Computed values

Formula; System; Functional; Remark; Net s spin on the atom (in its PAW sphere) [electrons]
amorphous In-Ga oxide (In:Ga = 1:5); "H atom (neighbours Ga at 2.13 Å (which has 4 O), Ga at 2.17 Å (4 O); nearest O at 1.93 and 2.25 Å) with the most spin in its sphere at interstitial H (charge 0; as H on metal; nearest metals Ga at 2.1 Å, Ga at 2.2 Å, Ga at 2.9 Å, Ga at 2.9 Å and In at 3.1 Å)"; r²SCAN; "a learned potential made the glass; the structure isn't a minimum in HSE06; this form is never the stable one in HSE06"; 0.288